| compound | symmetry | case | experiment | functional | remark | E_surf [J m-2] |
|---|---|---|---|---|---|---|
| ordered CuGaSe1.5S0.5(2 0 -1) | #5 | - | - | DFT-r2SCAN | - | 0.5 |
| AlCdZr2(1 1 0) | #123 | - | - | DFT-r2SCAN | - | 1.6 |
| scheelite YLiF4(1 0 1) | - | - | - | DFT-r2SCAN | - | 0.7 |
| Ti2FeRu2Rh3B2 | Pbam | (130) surface | - | DFT-r2SCAN | - | 2.7 |
| ZrSeS(01-13) | #156 | - | - | r2SCAN+D4 | - | 0.4 |
| Al2Sc(1 0 0) | #65 | - | - | DFT-r2SCAN | - | 1.5 |
| Ir2Si | Pnma | (001) surface | - | DFT-PBEsol | - | 2.4 |
| cubic double perovskite WMgBa2O6(2 1 0) | - | - | - | DFT-r2SCAN | - | 1.2 |
| Sc8As4S3(0 0 1) | #12 | - | - | DFT-PBEsol | - | 0.7 |
| rutile MoO2(2 1 0) | - | - | - | r2SCAN+U+rVV10 | - | 1.7 |
| Ga3V(NO2)4(NO3)16 | C2 | (11-1) surface | - | r2SCAN+rVV10 | perhaps lowered by a distortion | 0.2 |
| Ga8AuCu7O16(0 1 0) | #12 | - | - | DFT-r2SCAN | - | 1.1 |
| Bi3Pb5(0 0 1) | #38 | - | - | r2SCAN+rVV10 | - | 0.5 |
| RuNb5(1 0 1) | #65 | - | - | DFT-r2SCAN | - | 2.7 |
| Ti3Co2 | P4/mmm | (001) surface, no spin | - | DFT-r2SCAN | - | 2.0 |
| Ni3MgB2(20-21) | #181 | no spin | - | DFT-r2SCAN | - | 2.2 |
| Cd4CsAs3(0 0 1) | #123 | - | - | r2SCAN+rVV10 | - | 0.3 |
| ZnCoSb2(0001) | #164 | no spin | - | DFT-r2SCAN | - | 0.8 |
| Hf2N2S | P-3m1 | (0001) surface | - | r2SCAN+rVV10 | - | 1.4 |
| Sn4Cu8Sr3(11-22) | #186 | - | - | DFT-r2SCAN | - | 0.9 |
| MgW2O6 | Pmn21 | (001) surface | - | r2SCAN+U+rVV10 | - | 1.2 |
| Ti2ZrO6(1 1 -2) | #12 | - | - | DFT-r2SCAN | perhaps lowered by a distortion | 1.0 |
| α-Zr(11-22) | #194 | - | Zr (α (hcp), P63/mmc): mean surface energy = 1.9 J/m² | r2SCAN+rVV10 | - | 2.1 |
| Bi2GeS4(0001) | #166 | - | - | r2SCAN+rVV10 | - | 0.1 |